Computed values

compound	case	theory	remark	result
low-density amorphous structure of InGaZnO4 at 4.75 grams per cubic centimetre	O atom (bonded to 2 In and 1 Ga; 3.77 Å from the defect) at interstitial H (charge -1; as H on metal; nearest metals Ga at 1.7 Å, In at 2.0 Å, In at 2.4 Å, In at 3.2 Å and Ga at 3.4 Å)	LAK on r2SCAN geometries	such values missed their lab check; a learned potential made the glass; usually not the lowest form at this charge	quadrupole coupling C_Q of ¹⁷O 5.34 MHz
a-InZnO (In:Zn = 1:3)	O atom (bonded to 1 In and 2 Zn; 3.24 Å from the defect) at an O vacancy holding one H (charge -1; as H on metal; the missing O was bonded to 1 In and 3 Zn; nearest metals Zn at 2.0 Å, Zn at 2.1 Å, Zn at 2.4 Å, In at 2.5 Å and Zn at 3.1 Å)	DFT (r2SCAN)	such values missed their lab check; a learned potential made the glass; it may ionize in a larger cell; metals trap two of the electrons, and in HSE06 such forms are almost never as stable as charge +1; includes a lasting rearrangement of the glass	quadrupole coupling C_Q of ¹⁷O 4.26 MHz; field-gradient asymmetry η 0.56
a-InZnO (In:Zn = 1:1)	O atom (bonded to 2 In and 1 Zn at 1.91 to 2.10 Å), quenched structure 4, no defects	DFT (r2SCAN)	such values missed their lab check; a learned potential made the glass	quadrupole coupling C_Q of ¹⁷O 3.95 MHz; field-gradient asymmetry η 0.15
amorphous 1:1:2 indium-gallium-zinc oxide	O atom (bonded to 1 In, 1 Ga and 1 Zn; 3.48 Å from the defect) at an O vacancy (charge +2; the missing O was bonded to 2 In and 2 Zn; nearest metals In at 2.0 Å, Zn at 2.4 Å, In at 2.5 Å, Zn at 3.2 Å and Zn at 3.3 Å)	HSE06 on r2SCAN geometries	such values missed their lab check; a learned potential made the glass; includes a lasting rearrangement of the glass	quadrupole coupling C_Q of ¹⁷O 4.80 MHz
amorphous 3:1:2 indium-gallium-zinc oxide	O atom (bonded to 3 In and 1 Zn at 1.90 to 2.27 Å), quenched structure 6, no defects	LAK on r2SCAN geometries	such values missed their lab check; a learned potential made the glass; the sign means little, as η is near 1	quadrupole coupling C_Q of ¹⁷O -1.44 MHz
amorphous In-Ga oxide (In:Ga = 1:1)	O atom (bonded to 2 In and 1 Ga; 3.38 Å from the defect) at interstitial H (charge -1; as a hydroxyl; nearest metals In at 2.4 Å, Ga at 2.5 Å, In at 2.5 Å, In at 2.7 Å and Ga at 3.0 Å)	DFT (r2SCAN)	such values missed their lab check; a learned potential made the glass; metals trap two of the electrons, and in HSE06 such forms are almost never as stable as charge +1; includes a lasting rearrangement of the glass	quadrupole coupling C_Q of ¹⁷O 5.00 MHz; field-gradient asymmetry η 0.13
amorphous 2:1:1 indium-gallium-zinc oxide	O atom (bonded to 2 In, 1 Ga and 1 Zn at 1.91 to 2.17 Å), quenched structure 2, no defects	r2SCAN with semicore states	such values missed their lab check; a learned potential made the glass	quadrupole coupling C_Q of ¹⁷O -3.16 MHz
amorphous 1:3:6 indium-gallium-zinc oxide	O atom (bonded to 3 Ga and 1 Zn; 3.14 Å from the defect) at an O vacancy holding one H (charge +1; as H on metal; the missing O was bonded to 1 Ga and 3 Zn; nearest metals Zn at 1.8 Å, Zn at 1.9 Å, Zn at 2.3 Å, Ga at 2.8 Å and Zn at 3.3 Å)	HSE06 on r2SCAN geometries	such values missed their lab check; a learned potential made the glass	quadrupole coupling C_Q of ¹⁷O 1.66 MHz